Compound; Symmetry; Case; Functional; Remark; Result
orthorhombic PdSe2; -; (100) slab, 15.8 Å film; GGA-PBE; -; DOS within ~0.2 eV of EF 0.573 states/eV per atom
TiHfSi4; F222, orthorhombic; (110) slab, 4.2 Å film; GGA-PBE; -; DOS within ~0.2 eV of EF 0.466 states/eV per atom
FeCo3B2; Fmm2; -; GGA-PBE; -; "DOS within ~0.2 eV of EF 0.963 states/eV per atom; degree of spin polarisation around EF -49.72 %; highest spin moment of any atom 2.113 Bohr magnetons"
epsilon-HfH2; I4/mmm, tetragonal; (100) slab, 3.5 Å film; optB88-vdW; -; DOS within ~0.2 eV of EF 0.532 states/eV per atom
ZrGe2; Cmcm, orthorhombic; (010) slab, 7.4 Å film; GGA-PBE; -; DOS within ~0.2 eV of EF 0.468 states/eV per atom
FeMnSSe; Pmm2, orthorhombic; -; rVV10; doubtful; "DOS within ~0.2 eV of EF 0.658 states/eV per atom; mean Fermi speed 1.661 10⁵ m/s; degree of spin polarisation around EF -23.57 %; highest spin moment of any atom 2.586 Bohr magnetons"
AlAs; -; (11-20) film, about 9 Å thick; GGA-PBEsol; -; DOS within ~0.2 eV of EF 0.249 states/eV per atom
B1 InN; -; (110) slab, 8.2 Å film; GGA-PBE; -; DOS within ~0.2 eV of EF 0.273 states/eV per atom
rock-salt ScSe; Fm-3m; (001) surface, 21.6 Å film; r²SCAN; -; DOS within ~0.2 eV of EF 0.538 states/eV per atom
WTaGe2Si2; -; film, in (100) orientation,, about 8 Å thick (on the ordered crystal's own axes), with Pt for the outermost Ge; rev-vdW-DF2; -; DOS within ~0.2 eV of EF 0.670 states/eV per atom
AlCu; R-3m; (10-11) surface, 4.8 Å film; r²SCAN; doubtful; DOS within ~0.2 eV of EF 0.455 states/eV per atom
MoN; P63/mmc; -; GGA-PBE; -; DOS within ~0.2 eV of EF 0.381 states/eV per atom
TaTe2; R-3m, rhombohedral; nanosheet, 2 layers; GGA-PBE; -; DOS within ~0.2 eV of EF 0.609 states/eV per atom
Sn2ZnNi; -; film, in (10-10) orientation,, about 7 Å thick, with Al for the outermost Sn; vdW-DF-C09; doubtful; DOS within ~0.2 eV of EF 0.464 states/eV per atom
NbTiSi4; F222, orthorhombic; (110) slab, 6.3 Å film; GGA-PBE; -; DOS within ~0.2 eV of EF 0.629 states/eV per atom
Al5W; P6322, hexagonal; (10-10) slab, 12.8 Å film; revPBE; -; DOS within ~0.2 eV of EF 0.341 states/eV per atom
CuNiSe2S2; P2/m, monoclinic; (110) slab, 11.6 Å film; GGA-PBE; -; DOS within ~0.2 eV of EF 0.583 states/eV per atom
face-centered cubic Ru; -; -; optB88-vdW; -; "DOS within ~0.2 eV of EF 1.063 states/eV per atom; mean Fermi speed 7.006 10⁵ m/s"
TiN; -; (110) slab, 7.4 Å film; GGA-PBE; -; DOS within ~0.2 eV of EF 0.503 states/eV per atom
TiMo; Cmmm; (010) surface, 7.0 Å film; r2SCAN+SOC; -; DOS within ~0.2 eV of EF 1.165 states/eV per atom
TaC; -; film, in (110) orientation,, about 8 Å thick, with Zr for the outermost Ta; PW91; -; DOS within ~0.2 eV of EF 0.257 states/eV per atom
In; I-43d, cubic; (001) slab, 9.0 Å film; r2SCAN+rVV10; doubtful; DOS within ~0.2 eV of EF 0.408 states/eV per atom
TiZrN; Pmn21, orthorhombic; (100) slab, 6.4 Å film; GGA-PBE; -; DOS within ~0.2 eV of EF 1.031 states/eV per atom
ThCr2Si2-type Ni2BaAs2; -; (100) slab, 8.2 Å film; WC; -; DOS within ~0.2 eV of EF 0.851 states/eV per atom